Relaxed structures from a DFT study of interstitial H near the interface of Al2O3 on Al0.25Ga0.75N(0001)

They can include metastable forms and reference structures, such as a clean host or a free molecule. Learned potentials proposed many of the starting structures, and made any amorphous part.

A periodic cell (Al71Ga56H5N75O79, net moment 1 μB), relaxed in r2SCAN:
286
Lattice="11.4785 0 0 -0.4415 11.47 0 -0.3357 -0.4538 23.5157" pbc="T T T"
N 3.486 0.88 0.003
N 5.576 3.165 0.02
N 8.715 2.393 0.136
N 2.516 3.992 0.103
N 10.94 4.792 0.099
N 7.841 5.488 0.051
N 0.793 10.088 0.051
N 0.346 1.678 0.18
N 4.704 6.283 0.197
N 6.915 8.591 0.175
N 3.942 9.327 0.244
N 6.53 0.156 0.306
N 1.723 7.078 0.256
N 10.032 7.841 0.317
N 9.107 10.918 0.32
Al 5.168 1.448 0.711
Ga 2.171 2.17 0.705
Ga 10.467 3.002 0.734
Ga 7.346 3.714 0.671
Ga 4.311 4.441 0.724
Ga 2.555 10.621 0.747
Ga 1.209 5.251 0.785
Ga 9.566 5.997 0.798
Ga 6.545 6.759 0.754
Al 3.469 7.574 0.814
Ga 0.345 8.351 0.84
Ga 10.949 11.336 0.795
Al 8.276 0.716 0.869
Ga 8.662 9.091 0.889
Al 5.658 9.831 0.85
N 8.229 0.679 2.749
N 5.164 1.381 2.66
N 2.141 2.158 2.684
N 10.506 2.966 2.69
N 7.391 3.722 2.675
N 4.298 4.449 2.696
N 1.228 5.301 2.743
N 6.516 6.788 2.719
N 3.383 7.548 2.71
N 5.65 9.883 2.742
N 2.542 10.664 2.712
N 10.938 11.367 2.74
N 9.603 6.011 2.755
N 0.385 8.304 2.784
N 8.717 9.087 2.808
Ga 4.732 6.233 3.195
Al 6.496 0.176 3.331
Al 3.434 0.928 3.323
Ga 0.353 1.693 3.342
Ga 8.729 2.47 3.344
Ga 5.64 3.175 3.296
Ga 2.522 3.962 3.316
Ga 7.829 5.493 3.348
Ga 3.853 9.363 3.332
Ga 10.939 4.74 3.368
Al 1.666 7.04 3.36
Ga 10.061 7.803 3.374
Ga 6.952 8.576 3.392
Ga 0.796 10.114 3.39
Ga 9.155 10.891 3.385
H 5.042 7.436 4.867
N 6.517 0.177 5.234
N 3.402 0.904 5.245
N 0.306 1.724 5.304
N 8.781 2.473 5.306
N 5.65 3.226 5.262
N 2.535 3.989 5.275
N 10.926 4.7 5.333
N 7.826 5.533 5.31
N 4.837 6.495 5.253
N 1.633 7.035 5.265
N 10.022 7.839 5.329
N 3.827 9.385 5.298
N 0.821 10.13 5.339
N 9.168 10.841 5.34
N 6.991 8.56 5.357
Ga 8.283 0.68 5.926
Ga 5.175 1.421 5.9
Ga 2.084 2.186 5.941
Al 10.5 2.955 5.946
Ga 7.427 3.727 5.923
Ga 4.289 4.41 5.901
Ga 9.623 6.022 5.924
Ga 0.319 8.34 5.94
Al 8.737 9.097 5.932
Ga 5.629 9.876 5.927
Al 2.542 10.647 5.923
Ga 11.383 -0.078 5.961
Ga 1.206 5.254 5.956
Al 6.636 6.806 5.968
Ga 3.302 7.639 5.988
N 5.159 1.456 7.85
N 4.274 4.519 7.811
N 6.546 6.81 7.823
N 8.753 9.104 7.828
N 2.567 10.615 7.824
N -0.057 -0.044 7.92
N 8.284 0.708 7.886
N 2.059 2.239 7.92
N 10.497 2.906 7.858
N 7.443 3.702 7.874
N 1.251 5.232 7.928
N 9.622 6.015 7.867
N 3.419 7.635 7.9
N 0.344 8.322 7.889
N 5.582 9.88 7.87
Ga 5.638 3.24 8.447
Ga 4.762 6.316 8.424
Ga 6.503 0.201 8.51
Ga 3.395 0.931 8.516
Al 0.33 1.695 8.546
Al 8.752 2.447 8.47
Al 2.567 3.979 8.485
Ga 10.907 4.718 8.516
Ga 7.855 5.518 8.493
Ga 1.658 7.055 8.537
Ga 10.055 7.798 8.518
Ga 6.969 8.634 8.459
Al 3.854 9.397 8.491
Ga 0.806 10.103 8.543
Ga 9.197 10.891 8.508
N 4.768 6.285 10.337
N 8.779 2.468 10.354
N 5.604 3.278 10.379
N 2.66 3.987 10.39
N 7.816 5.537 10.433
N 6.939 8.703 10.388
N 3.856 9.422 10.381
N 6.461 0.211 10.471
N 3.368 0.895 10.486
N 0.304 1.688 10.495
N 10.877 4.697 10.487
N 1.69 7.033 10.501
N 10.061 7.763 10.465
N 0.852 10.05 10.509
N 9.216 10.886 10.453
Ga 7.409 3.716 10.928
Ga 1.235 5.201 10.901
Ga 5.122 1.519 11.038
Al 4.386 4.569 10.994
Ga 6.506 6.868 10.969
Ga 3.493 7.604 10.986
Ga 8.75 9.112 11.013
Al 5.597 9.914 11.001
Ga 8.282 0.686 11.072
Ga 2.085 2.234 11.07
Al 10.46 2.931 11.053
Al 2.551 10.606 11.123
Ga -0.059 -0.178 11.192
Ga 9.545 6.011 11.19
Ga 0.337 8.265 11.161
H 8.311 0.692 12.606
O 1.169 4.992 12.73
O 6.6 7.34 12.735
O 5.344 9.904 12.74
O 7.338 3.365 12.76
O 4.749 4.772 12.751
O 3.875 7.477 12.787
O 9.067 8.962 12.835
O 4.733 2.034 12.856
O 10.409 2.975 12.879
O 2.593 10.789 12.918
O 1.87 2.427 12.992
O 9.002 6.106 13.019
O -0.245 10.728 12.997
O 0.232 7.88 13.063
Al 5.692 3.395 13.632
Al 8.159 7.645 13.567
Al 0.516 3.564 13.675
Al 5.324 8.287 13.705
Al 8.765 2.849 13.754
Al 3.987 6.029 13.811
Al 0.836 6.375 13.791
Al 4.172 10.73 13.836
Al 3.317 2.177 13.993
Al 10.575 9.195 13.957
Al 1.141 11.165 14.192
O 8.686 1.281 14.63
O -0.364 5.35 14.603
O 2.404 6.173 14.662
O 5.541 0.402 14.82
O 4.139 3.559 14.842
Al 9.334 5.7 14.803
O 6.964 8.559 14.764
O 5.102 6.769 14.926
O 4.242 9.302 14.87
O 3.091 0.704 15.006
O 9.6 7.6 14.995
O 0.435 0.809 15.059
O 6.679 2.914 15.094
O 9.027 3.948 15.061
O 0.752 9.66 15.128
O 9.475 10.193 15.128
Al 10.165 0.447 15.262
Al 7.04 1.088 15.441
O 0.868 3.357 15.408
O 7.524 5.849 15.53
Al 8 9.545 15.853
Al 6.51 7.231 16.018
Al 7.495 4.137 16.186
Al -0.114 4.742 16.335
Al 4.505 0.759 16.356
Al 2.351 6.356 16.43
O 7.261 11.012 16.415
Al 0.553 1.93 16.554
Al 4.347 3.873 16.585
Al 4.028 9.031 16.56
O 2.512 8.104 16.741
O 10.309 1.278 16.787
O 9.746 5.692 16.822
Al 0.99 9.121 16.777
O 0.736 6.144 16.888
Al 9.648 7.475 16.909
O 6.142 1.344 17.043
O 7.985 8.169 16.989
O 3.81 2.277 17.127
O 5.926 4.43 17.23
O 5.308 7.948 17.224
O 3.265 5.121 17.297
O 10.808 8.78 17.3
O 3.947 10.664 17.297
O -0.212 3.41 17.55
O 8.482 3.703 17.67
Al 7.154 0.295 17.938
O 1.51 1.327 17.994
Al 9.604 2.385 17.952
O 1.569 9.812 18.364
Al 9.073 5.249 18.556
O 8.479 1.111 18.654
Al 3.259 2.235 18.806
O 9.722 7.122 18.866
Al 5.062 7.58 18.944
Al 10.269 9.205 18.975
Al 1.515 -0.082 19.1
Al 5.884 4.547 19.05
O 5.894 10.705 19.088
O 2.098 3.593 19.209
Al 2.918 5.222 19.24
O 8.674 10.021 19.199
Al 4.078 10.572 19.212
O -0.638 10.921 19.177
Al 0.27 3.361 19.332
O 4.642 5.919 19.31
O 3.739 8.731 19.263
O 1.683 6.564 19.358
O 3.395 0.528 19.467
O 10.552 2.059 19.48
O 4.781 3.19 19.521
O 10.636 4.843 19.495
Al 1.942 8.368 19.521
Al 9.841 0.388 19.557
O 7.52 5.128 19.569
Al -0.184 6.575 19.688
Al 7.102 9.601 19.714
O 6.493 8.006 19.801
O 0.117 8.43 19.949
O 1.575 -0.345 21.014
O 6.704 1.982 21.199
O 0.533 3.519 21.21
O 3.03 5.037 21.169
O 3.98 10.53 21.185
O 9.286 0.521 21.283
O 2.043 8.587 21.341
O 3.395 2.201 21.419
Al 5.217 2.841 21.399
O 5.784 4.669 21.413
Al 3.175 0.375 21.539
O 8.921 3.76 21.457
Al 7.581 5.042 21.501
O 10.813 6.287 21.452
O 7.223 9.674 21.487
O 8.01 6.838 21.597
O 4.814 7.554 21.591
O 10.009 9.192 21.608
Al 0.464 9.515 21.618
Al 2.225 3.549 21.736
Al 10.579 4.462 21.696
Al 6.617 7.989 21.744
Al 8.322 2.03 21.753
Al 4.459 5.807 21.837
Al 3.665 8.921 21.893
Al 9.62 7.455 22.005
Al 8.736 10.39 22.017
H 0.003 1.2 22.674
H 6.224 -0.319 22.795
H 1.342 6.646 22.751

A periodic cell (Al71Ga56H5N75O79, net moment 1 μB), relaxed in r2SCAN:
286
Lattice="11.4785 0 0 -0.4415 11.47 0 -0.3357 -0.4538 23.5157" pbc="T T T"
N 3.489 0.89 0.005
N 5.572 3.182 0.029
N 0.797 10.1 0.047
N 8.715 2.401 0.14
N 2.526 4.001 0.109
N 10.938 4.798 0.094
N 7.837 5.497 0.056
N 0.351 1.688 0.183
N 4.709 6.293 0.189
N 6.915 8.597 0.176
N 3.947 9.337 0.24
N 6.531 0.17 0.306
N 1.731 7.087 0.267
N 10.031 7.848 0.315
N 9.108 10.926 0.322
Al 5.17 1.464 0.718
Ga 2.177 2.181 0.71
Ga 10.467 3.009 0.734
Ga 7.343 3.722 0.678
Ga 2.562 10.63 0.744
Ga 4.317 4.468 0.756
Ga 1.209 5.249 0.773
Ga 9.564 6.002 0.795
Ga 6.536 6.766 0.769
Al 3.491 7.582 0.816
Ga 0.342 8.365 0.82
Al 5.663 9.844 0.848
Ga 10.95 11.348 0.793
Al 8.277 0.724 0.87
Ga 8.659 9.098 0.889
N 5.165 1.397 2.665
N 2.146 2.171 2.691
N 10.507 2.971 2.692
N 7.388 3.729 2.68
N 4.304 4.497 2.722
N 1.225 5.307 2.731
N 6.517 6.803 2.728
N 3.395 7.572 2.705
N 5.657 9.898 2.737
N 2.546 10.674 2.711
N 10.941 11.377 2.74
N 8.233 0.686 2.75
N 9.603 6.016 2.754
N 0.374 8.324 2.773
N 8.716 9.095 2.809
Al 1.661 7.067 3.248
Al 6.498 0.19 3.331
Al 3.439 0.937 3.327
Ga 0.357 1.703 3.344
Ga 8.726 2.477 3.344
Ga 5.63 3.198 3.313
Ga 2.536 3.974 3.327
Ga 7.823 5.502 3.35
Ga 4.751 6.29 3.337
Ga 3.867 9.374 3.329
Ga 10.938 4.745 3.361
Ga 10.053 7.807 3.36
Ga 6.944 8.583 3.396
Ga 0.804 10.129 3.375
Ga 9.156 10.896 3.383
H 2.51 6.181 4.902
N 6.523 0.186 5.234
N 3.404 0.895 5.247
N 1.812 6.896 5.189
N 0.309 1.72 5.308
N 8.773 2.47 5.307
N 5.638 3.217 5.276
N 2.531 3.978 5.298
N 10.897 4.688 5.331
N 7.808 5.541 5.308
N 4.797 6.323 5.311
N 10.041 7.827 5.321
N 3.852 9.413 5.289
N 0.837 10.116 5.331
N 9.173 10.832 5.341
N 6.989 8.56 5.352
Ga 8.283 0.679 5.926
Ga 5.176 1.432 5.903
Ga 2.099 2.179 5.946
Al 10.484 2.937 5.948
Ga 7.41 3.729 5.918
Ga 4.321 4.502 5.902
Ga 9.592 6.015 5.928
Al 6.539 6.803 5.91
Al 8.725 9.086 5.928
Ga 5.651 9.886 5.917
Al 2.559 10.641 5.929
Ga 11.382 -0.073 5.961
Ga 1.144 5.14 6.025
Ga 3.53 7.656 5.975
Ga 0.269 8.4 5.974
N 4.269 4.495 7.84
N 6.536 6.805 7.798
N 8.76 9.091 7.823
N 2.573 10.605 7.828
N -0.052 -0.057 7.919
N 8.288 0.7 7.886
N 5.162 1.444 7.855
N 2.059 2.225 7.927
N 10.496 2.897 7.86
N 7.441 3.695 7.874
N 9.619 6.006 7.868
N 3.441 7.631 7.893
N 0.358 8.304 7.883
N 5.588 9.875 7.866
N 1.245 5.213 7.955
Ga 5.632 3.231 8.448
Ga 4.77 6.292 8.431
Ga 6.966 8.616 8.448
Ga 6.506 0.193 8.511
Ga 3.4 0.922 8.521
Al 8.748 2.441 8.471
Al 2.58 3.957 8.5
Ga 10.889 4.706 8.537
Ga 7.838 5.518 8.477
Ga 1.687 7.045 8.522
Ga 10.052 7.782 8.523
Al 3.865 9.391 8.495
Ga 9.197 10.88 8.506
Al 0.332 1.685 8.55
Ga 0.818 10.1 8.552
N 4.772 6.277 10.345
N 8.78 2.461 10.355
N 5.608 3.268 10.384
N 2.66 3.975 10.404
N 7.816 5.533 10.426
N 6.942 8.695 10.381
N 3.861 9.416 10.384
N 6.465 0.204 10.473
N 3.372 0.887 10.491
N 0.305 1.679 10.499
N 10.876 4.689 10.498
N 1.697 7.025 10.488
N 10.067 7.755 10.464
N 0.856 10.041 10.511
N 9.219 10.879 10.451
Ga 7.41 3.711 10.926
Ga 1.239 5.194 10.903
Ga 5.127 1.512 11.042
Al 4.389 4.56 10.998
Ga 6.509 6.862 10.97
Ga 3.499 7.596 10.988
Ga 8.751 9.105 11.01
Al 5.604 9.907 11.002
Ga 8.284 0.679 11.073
Ga 2.086 2.224 11.077
Al 10.459 2.921 11.059
Al 2.557 10.599 11.127
Ga -0.058 -0.186 11.194
Ga 9.542 6.005 11.192
Ga 0.344 8.254 11.159
H 8.318 0.682 12.607
O 1.172 4.989 12.732
O 6.602 7.34 12.735
O 5.347 9.901 12.741
O 7.342 3.361 12.76
O 4.753 4.768 12.755
O 3.876 7.474 12.79
O 9.071 8.958 12.833
O 4.735 2.03 12.86
O 10.411 2.97 12.884
O 2.597 10.785 12.922
O 1.871 2.422 12.997
O 9.001 6.103 13.021
O -0.241 10.724 12.998
O 0.237 7.875 13.06
Al 5.696 3.392 13.633
Al 8.16 7.644 13.568
Al 0.518 3.562 13.678
Al 5.326 8.284 13.706
Al 8.766 2.848 13.757
Al 3.991 6.025 13.813
Al 0.84 6.373 13.793
Al 4.177 10.728 13.838
Al 3.319 2.175 13.997
Al 10.577 9.192 13.957
Al 1.144 11.163 14.194
O 8.687 1.279 14.631
O -0.362 5.349 14.603
O 2.408 6.172 14.665
O 5.544 0.4 14.822
O 4.141 3.557 14.845
Al 9.336 5.7 14.806
O 6.967 8.558 14.764
O 5.106 6.768 14.928
O 4.246 9.3 14.873
O 3.093 0.703 15.01
O 9.605 7.599 14.995
O 0.437 0.807 15.061
O 6.682 2.914 15.095
O 9.029 3.948 15.065
O 0.754 9.657 15.128
O 9.476 10.193 15.127
Al 10.166 0.446 15.264
Al 7.043 1.088 15.443
O 0.87 3.357 15.41
O 7.527 5.85 15.532
Al 8.002 9.545 15.854
Al 6.512 7.231 16.02
Al 7.497 4.138 16.189
Al -0.112 4.743 16.336
Al 4.507 0.76 16.359
Al 2.354 6.357 16.431
O 7.264 11.013 16.418
Al 0.555 1.93 16.556
Al 4.349 3.874 16.588
Al 4.031 9.032 16.563
O 2.515 8.106 16.743
O 10.31 1.281 16.787
O 9.749 5.693 16.824
Al 0.992 9.123 16.778
O 0.738 6.146 16.887
Al 9.651 7.476 16.911
O 6.146 1.345 17.044
O 7.989 8.169 16.989
O 3.813 2.278 17.13
O 5.929 4.431 17.232
O 5.311 7.949 17.226
O 3.268 5.123 17.298
O 10.81 8.783 17.301
O 3.95 10.665 17.299
O -0.211 3.413 17.552
O 8.485 3.705 17.673
Al 7.158 0.297 17.94
O 1.51 1.329 17.994
Al 9.608 2.388 17.954
O 1.571 9.816 18.364
Al 9.076 5.252 18.558
O 8.482 1.115 18.656
Al 3.267 2.241 18.811
O 9.725 7.124 18.867
Al 5.065 7.584 18.947
Al 10.272 9.21 18.975
Al 1.518 -0.077 19.1
Al 5.887 4.55 19.054
O 5.897 10.709 19.09
O 2.101 3.596 19.208
Al 2.921 5.225 19.242
O 8.676 10.025 19.199
Al 4.081 10.576 19.214
O -0.635 10.924 19.18
Al 0.276 3.363 19.334
O 4.644 5.923 19.311
O 3.742 8.735 19.263
O 1.685 6.568 19.358
O 3.398 0.533 19.467
O 10.555 2.063 19.482
O 4.784 3.194 19.524
O 10.639 4.844 19.5
Al 1.945 8.372 19.521
Al 9.843 0.393 19.56
O 7.523 5.133 19.57
Al -0.181 6.579 19.69
Al 7.104 9.604 19.716
O 6.497 8.01 19.801
O 0.119 8.435 19.95
O 1.579 -0.338 21.014
O 6.701 1.984 21.209
O 0.538 3.524 21.214
O 3.033 5.042 21.169
O 3.982 10.537 21.185
O 9.285 0.527 21.285
O 2.045 8.593 21.341
O 3.397 2.207 21.419
Al 5.218 2.849 21.409
O 5.787 4.674 21.41
Al 3.179 0.381 21.541
O 8.919 3.764 21.458
Al 7.581 5.047 21.505
O 10.815 6.293 21.454
O 7.225 9.678 21.489
O 8.011 6.843 21.598
O 4.816 7.56 21.587
O 10.01 9.199 21.608
Al 0.467 9.523 21.614
Al 2.231 3.555 21.743
Al 10.579 4.466 21.69
Al 6.618 7.993 21.747
Al 8.32 2.035 21.757
Al 4.463 5.812 21.834
Al 3.668 8.928 21.891
Al 9.619 7.461 22.002
Al 8.737 10.396 22.019
H 0.011 1.212 22.677
H 6.223 -0.299 22.796
H 1.359 6.656 22.761

A periodic cell (Al71Ga56H5N75O79, charge -1), relaxed in r2SCAN:
286
Lattice="11.4785 0 0 -0.4415 11.47 0 -0.3357 -0.4538 23.5157" pbc="T T T"
N 3.491 0.883 0.006
N 5.576 3.176 0.021
N 0.796 10.1 0.046
N 8.719 2.4 0.15
N 2.525 3.997 0.108
N 10.945 4.796 0.106
N 7.845 5.493 0.054
N 0.345 1.686 0.185
N 4.71 6.291 0.186
N 6.913 8.6 0.173
N 3.945 9.331 0.244
N 6.531 0.165 0.317
N 1.729 7.085 0.255
N 10.029 7.845 0.311
N 9.107 10.924 0.325
Al 5.17 1.461 0.731
Ga 2.174 2.172 0.712
Ga 7.344 3.722 0.694
Ga 10.471 3.012 0.759
Ga 4.319 4.464 0.757
Ga 1.217 5.256 0.796
Ga 9.57 6.001 0.814
Ga 6.542 6.766 0.769
Al 3.482 7.574 0.833
Ga 0.344 8.36 0.83
Ga 2.562 10.621 0.762
Ga 10.95 11.344 0.805
Al 8.277 0.722 0.886
Ga 8.659 9.094 0.899
Al 5.657 9.837 0.866
N 5.164 1.397 2.671
N 2.144 2.148 2.672
N 10.511 2.978 2.708
N 7.388 3.729 2.688
N 4.312 4.489 2.701
N 1.239 5.305 2.735
N 6.536 6.802 2.709
N 3.392 7.556 2.708
N 5.648 9.892 2.749
N 2.548 10.659 2.718
N 10.937 11.375 2.744
N 8.231 0.687 2.762
N 9.616 6.013 2.763
N 0.372 8.324 2.755
N 8.715 9.095 2.81
Al 6.491 0.184 3.348
Al 3.436 0.923 3.336
Ga 5.623 3.204 3.344
Ga 2.542 3.96 3.317
Ga 4.759 6.285 3.33
Al 1.662 7.061 3.341
Ga 0.359 1.7 3.354
Ga 8.729 2.483 3.363
Ga 10.966 4.755 3.407
Ga 7.833 5.506 3.362
Ga 10.063 7.811 3.382
Ga 6.944 8.579 3.408
Ga 3.857 9.343 3.373
Ga 0.799 10.117 3.394
Ga 9.155 10.894 3.395
N 6.51 0.177 5.246
N 2.528 3.889 5.231
N 4.869 6.329 5.246
N 1.585 7.107 5.194
N 3.406 0.868 5.251
N 0.295 1.715 5.311
N 8.781 2.485 5.319
N 5.619 3.235 5.296
N 7.834 5.544 5.314
N 10.012 7.848 5.331
N 3.824 9.342 5.317
N 0.811 10.144 5.34
N 9.161 10.843 5.346
N 10.97 4.718 5.36
N 6.99 8.573 5.356
Ga 8.275 0.686 5.924
Ga 5.165 1.444 5.901
Ga 2.092 2.165 5.928
Al 10.513 2.977 5.95
Ga 7.396 3.74 5.918
Ga 4.239 4.577 5.921
Ga 9.634 6.019 5.921
Al 6.548 6.809 5.897
Ga 3.388 7.457 5.949
Ga 0.325 8.343 5.921
Al 8.724 9.091 5.932
Ga 5.606 9.854 5.914
Al 2.552 10.605 5.925
Ga 11.378 -0.077 5.96
Ga 1.351 5.296 5.981
H 2.964 5.797 6.567
N 6.526 6.805 7.794
N 8.75 9.098 7.831
N 2.565 10.613 7.832
N -0.06 -0.052 7.923
N 8.286 0.705 7.887
N 5.164 1.435 7.859
N 2.058 2.227 7.92
N 10.495 2.898 7.865
N 7.448 3.695 7.878
N 4.303 4.458 7.885
N 9.609 6.013 7.87
N 3.44 7.664 7.929
N 0.347 8.313 7.883
N 5.588 9.877 7.869
N 1.207 5.207 8.001
Ga 4.742 6.294 8.414
Ga 6.956 8.612 8.437
Ga 6.505 0.187 8.499
Ga 3.395 0.926 8.505
Al 0.333 1.691 8.538
Al 8.752 2.445 8.463
Ga 5.645 3.219 8.452
Al 2.574 3.972 8.486
Ga 10.889 4.715 8.52
Ga 7.832 5.523 8.463
Ga 1.685 7.044 8.508
Ga 10.059 7.79 8.502
Al 3.859 9.396 8.487
Ga 0.809 10.091 8.531
Ga 9.194 10.883 8.498
N 4.768 6.278 10.343
N 8.778 2.461 10.354
N 5.615 3.261 10.398
N 2.655 3.975 10.405
N 7.809 5.535 10.42
N 6.938 8.695 10.378
N 3.859 9.428 10.39
N 9.215 10.882 10.449
N 6.465 0.202 10.47
N 3.37 0.891 10.487
N 0.304 1.682 10.497
N 10.86 4.692 10.503
N 1.691 7.03 10.499
N 10.061 7.758 10.457
N 0.852 10.046 10.506
Ga 7.411 3.713 10.921
Ga 1.228 5.197 10.879
Ga 5.127 1.509 11.032
Al 4.388 4.558 10.981
Ga 6.501 6.862 10.957
Ga 3.495 7.601 10.968
Ga 8.747 9.105 10.995
Al 5.6 9.907 10.994
Ga 8.281 0.681 11.066
Ga 2.087 2.229 11.063
Al 10.457 2.926 11.051
Ga 0.34 8.257 11.142
Al 2.553 10.604 11.117
Ga -0.059 -0.183 11.178
Ga 9.536 6.007 11.174
H 8.315 0.688 12.602
O 1.161 4.984 12.722
O 6.598 7.336 12.729
O 5.352 9.902 12.739
O 7.346 3.37 12.762
O 4.743 4.762 12.751
O 3.873 7.479 12.781
O 9.065 8.963 12.824
O 4.741 2.019 12.862
O 10.413 2.963 12.882
O 2.595 10.792 12.919
O 1.874 2.414 12.993
O 9.001 6.108 13.013
O -0.245 10.73 12.992
O 0.229 7.88 13.055
Al 5.695 3.391 13.623
Al 8.156 7.646 13.553
Al 0.525 3.552 13.663
Al 5.321 8.283 13.694
Al 8.77 2.849 13.75
Al 3.986 6.029 13.798
Al 0.834 6.371 13.775
Al 4.177 10.727 13.83
Al 10.574 9.196 13.94
Al 3.324 2.17 13.99
Al 1.143 11.165 14.186
O 8.685 1.283 14.631
O -0.367 5.364 14.605
O 2.401 6.172 14.653
O 5.541 0.395 14.824
O 4.14 3.549 14.845
Al 9.331 5.704 14.796
O 6.963 8.557 14.758
O 5.099 6.765 14.921
O 4.242 9.299 14.867
O 3.09 0.706 15.013
O 9.593 7.603 14.992
O 0.434 0.81 15.053
O 6.677 2.913 15.095
O 9.029 3.951 15.059
O 0.755 9.662 15.125
O 9.475 10.193 15.119
Al 10.165 0.446 15.256
Al 7.039 1.089 15.439
O 0.861 3.358 15.4
O 7.521 5.847 15.531
Al 8.002 9.542 15.843
Al 6.506 7.23 16.01
Al 7.496 4.136 16.185
Al -0.117 4.743 16.328
Al 4.503 0.759 16.357
Al 2.351 6.353 16.421
O 7.265 11.01 16.412
Al 0.554 1.929 16.549
Al 4.351 3.871 16.585
Al 4.027 9.029 16.557
O 2.51 8.102 16.734
O 10.309 1.277 16.782
O 9.744 5.695 16.822
Al 0.99 9.123 16.773
O 0.74 6.136 16.893
Al 9.645 7.478 16.906
O 6.146 1.34 17.043
O 7.983 8.171 16.985
O 3.816 2.277 17.136
O 5.93 4.425 17.235
O 5.307 7.946 17.221
O 3.27 5.123 17.289
O 10.807 8.782 17.298
O 3.949 10.662 17.295
O -0.212 3.408 17.544
O 8.487 3.701 17.667
Al 7.16 0.291 17.934
Al 9.61 2.385 17.95
O 1.505 1.321 17.984
O 1.568 9.813 18.361
Al 9.076 5.25 18.554
O 8.483 1.111 18.652
Al 3.279 2.242 18.82
O 9.721 7.13 18.865
Al 5.063 7.582 18.943
Al 10.269 9.204 18.976
Al 1.517 -0.079 19.097
Al 5.889 4.547 19.061
O 5.896 10.707 19.087
O 2.102 3.594 19.198
Al 2.921 5.224 19.239
O 8.674 10.024 19.192
Al 4.08 10.573 19.212
O -0.637 10.921 19.181
Al 0.274 3.368 19.329
O 4.645 5.92 19.303
O 3.739 8.733 19.253
O 1.686 6.566 19.359
O 3.398 0.529 19.461
O 10.558 2.062 19.478
O 4.789 3.189 19.529
O 10.642 4.848 19.48
Al 1.943 8.37 19.522
Al 9.843 0.392 19.561
O 7.528 5.128 19.57
Al -0.184 6.576 19.687
Al 7.104 9.602 19.715
O 6.495 8.01 19.796
O 0.119 8.431 19.948
O 1.579 -0.338 21.01
O 6.71 1.989 21.207
O 0.54 3.532 21.207
O 3.037 5.036 21.164
O 3.98 10.531 21.181
O 9.287 0.525 21.286
O 2.045 8.595 21.338
O 3.394 2.203 21.414
Al 5.224 2.847 21.427
O 5.789 4.676 21.406
O 10.806 6.286 21.448
O 8.929 3.763 21.46
Al 7.586 5.045 21.515
O 7.226 9.679 21.484
Al 3.178 0.377 21.551
O 8.007 6.843 21.594
O 4.814 7.56 21.58
O 10.007 9.197 21.603
Al 0.468 9.524 21.622
Al 10.585 4.463 21.715
Al 8.326 2.036 21.771
Al 2.231 3.555 21.75
Al 4.462 5.811 21.84
Al 6.615 7.995 21.752
Al 3.666 8.925 21.902
Al 9.616 7.458 22.005
Al 8.736 10.395 22.026
H -0.008 1.21 22.68
H 6.224 -0.307 22.807
H 1.36 6.649 22.75
